First-principles data

formula; space group; case; theory; remark; result
AuGaSe₂; I-42m, no. 121; -; DFT-PBEsol; -; ΔHf -0.31 eV per atom
Cu₂CdGeS₄ (copper cadmium germanium sulfide); I-42m, no. 121; (100) surface, 5.5 Å slab; DFT-PBEsol; -; ionization potential (IP) 5.51 eV
SrAg2Al2; I4/mmm; (100) surface, 4.3 Å film; DFT-HSE06; doubtful; average DOS within approximately ±0.2 eV of the Fermi level 0.538 states/eV per atom
ZrPtZn₂; F-43m, no. 216; -; r2SCAN+SOC; -; theoretical band gap 0.00 eV